With HSE06 on r2SCAN geometries, we obtain for a Zn atom (bonded to 3 O; to 4 O without the defect; 3.62 Å from the defect) at interstitial H (charge -1; as H on metal; nearest metals Zn at 1.8 Å, In at 1.9 Å, Ga at 2.9 Å, Zn at 2.9 Å and In at 3.1 Å) in amorphous In-Ga-Zn-O (In:Ga:Zn = 1:4:1) (remark: such values missed their lab check; a learned potential made the glass; usually not the lowest form at this charge) a quadrupole coupling C_Q of ⁶⁷Zn of -49.1 MHz. Calculations on a Zn atom (neighbours O at 1.94, 1.99 and 2.04 Å; H at 1.64 Å; nearest metal Zn at 2.70 Å; 1.64 Å from the defect) at an O vacancy with one H 2.1 Å away (charge -1; as H on metal; the missing O was bonded to 2 Ga and 1 Zn; the metals nearest to the vacant site are Ga at 1.4 Å, Ga at 1.4 Å, Zn at 2.1 Å, In at 3.1 Å and Zn at 3.1 Å) in amorphous In-Ga-Zn-O (In:Ga:Zn = 1:1:2) with r2SCAN (remark: such values missed their lab check; a learned potential made the glass; metals trap two of the electrons, and in HSE06 such forms are almost never as stable as charge +1) yield a quadrupole coupling C_Q of ⁶⁷Zn of -21.8 MHz and a field-gradient asymmetry η of 0.48. Calculations on a Zn atom (bonded to 4 O at 1.93 to 2.05 Å) in indium zinc oxide (amorphous, 1 In per 2 Zn) (non-defective cell, melt-quench realization 4) with r2SCAN (remark: such values missed their lab check; a learned potential made the glass) yield a quadrupole coupling C_Q of ⁶⁷Zn of -20.3 MHz and a field-gradient asymmetry η of 0.74. Calculations on a Zn atom (bonded to 5 O; to 4 O without the defect; 3.99 Å from the defect) at interstitial H (charge -1; as a hydroxyl; nearest metals Zn at 2.3 Å, Zn at 2.4 Å, Zn at 2.6 Å, Ga at 2.6 Å and Zn at 2.6 Å) in gallium zinc oxide (amorphous, 1 Ga per 5 Zn) with HSE06 on r2SCAN geometries (remark: such values missed their lab check; a learned potential made the glass; metals trap two of the electrons, and in HSE06 such forms are almost never as stable as charge +1; includes a lasting rearrangement of the glass) yield a quadrupole coupling C_Q of ⁶⁷Zn of -26.4 MHz. Calculations on a Zn atom (bonded to 4 O; 3.88 Å from the defect) at an O vacancy (charge +2; the missing O was bonded to 4 Zn; nearest metals Zn at 1.9 Å, Zn at 2.0 Å, Zn at 2.2 Å, Zn at 2.5 Å and Zn at 3.4 Å) in amorphous In-Ga-Zn-O (In:Ga:Zn = 1:1:4) with LAK on r2SCAN geometries (remark: such values missed their lab check; a learned potential made the glass; includes a lasting rearrangement of the glass) yield a quadrupole coupling C_Q of ⁶⁷Zn of 31.7 MHz. Calculations on a Zn atom (neighbours O at 1.89, 2.04, 2.07, 2.11 and 2.37 Å; nearest metal Zn at 2.93 Å; 2.5 Å from the defect) at interstitial H (charge +1; as a hydroxyl; nearest metals In at 2.5 Å, Zn at 2.5 Å, Zn at 2.5 Å, Ga at 2.8 Å and Zn at 3.1 Å) in InGaZnO4 in the amorphous state with LAK on r2SCAN geometries (remark: such values missed their lab check; a learned potential made the glass) yield a quadrupole coupling C_Q of ⁶⁷Zn of -17.9 MHz and a field-gradient asymmetry η of 0.15. Calculations on a Zn atom (bonded to 4 O; 2.41 Å from the defect) at interstitial H (charge +1; as a hydroxyl; nearest metals Zn at 2.2 Å, Zn at 2.4 Å, Ga at 2.4 Å, In at 2.7 Å and Zn at 2.8 Å) in amorphous In-Ga-Zn oxide (In:Ga:Zn = 1:3:6) with r2SCAN (remark: such values missed their lab check; a learned potential made the glass) yield a quadrupole coupling C_Q of ⁶⁷Zn of -15.7 MHz and a field-gradient asymmetry η of 0.69. Calculations on a Zn atom (bonded to 3 O; 3.31 Å from the defect) at an O vacancy holding one H (charge +1; as H on metal; the missing O was bonded to 2 In, 1 Ga and 1 Zn; nearest metals In at 2.0 Å, Zn at 2.1 Å, In at 2.4 Å, Ga at 3.0 Å and Ga at 3.3 Å) in amorphous In-Ga-Zn-O (In:Ga:Zn = 1:3:2) with LAK on r2SCAN geometries (remark: such values missed their lab check; a learned potential made the glass) yield a quadrupole coupling C_Q of ⁶⁷Zn of 47.7 MHz. Calculations on a Zn atom (bonded to 4 O; 2.39 Å from the defect) at interstitial H (charge -1; as H on metal; nearest metals Zn at 1.6 Å, In at 2.0 Å, Zn at 2.4 Å, Zn at 2.7 Å and Zn at 3.1 Å) in indium zinc oxide (amorphous, 1 In per 1 Zn) with LAK on r2SCAN geometries (remark: such values missed their lab check; a learned potential made the glass; usually not the lowest form at this charge; includes a lasting rearrangement of the glass) yield a quadrupole coupling C_Q of ⁶⁷Zn of -22.0 MHz. With r2SCAN, we obtain for a Zn atom (bonded to 4 O; 3.66 Å from the defect) at interstitial H (charge -1; as H on metal; nearest metals Zn at 1.6 Å, Zn at 1.7 Å, Zn at 2.9 Å, Zn at 3.2 Å and Zn at 3.2 Å) in indium zinc oxide (amorphous, 1 In per 5 Zn) (remark: such values missed their lab check; a learned potential made the glass; usually not the lowest form at this charge; includes a lasting rearrangement of the glass) a quadrupole coupling C_Q of ⁶⁷Zn of 16.5 MHz and a field-gradient asymmetry η of 0.58. With LAK on r2SCAN geometries, we obtain for a Zn atom (bonded to 4 O; 3.91 Å from the defect) (the higher in coupling of 2 such) at an O vacancy (charge +2; the missing O was bonded to 1 Ga and 3 Zn; nearest metals Ga at 2.1 Å, Zn at 2.3 Å, Zn at 2.4 Å, Zn at 2.5 Å and Zn at 3.2 Å) in gallium zinc oxide (amorphous, 1 Ga per 2 Zn) (remark: such values missed their lab check; a learned potential made the glass) a quadrupole coupling C_Q of ⁶⁷Zn of 27.2 MHz. Calculations on a Zn atom (bonded to 4 O at 1.94 to 2.00 Å) in gallium zinc oxide (amorphous, 2 Ga per 1 Zn) (non-defective cell, melt-quench realization 6) with r2SCAN (remark: such values missed their lab check; a learned potential made the glass) yield a quadrupole coupling C_Q of ⁶⁷Zn of 19.7 MHz and a field-gradient asymmetry η of 0.31.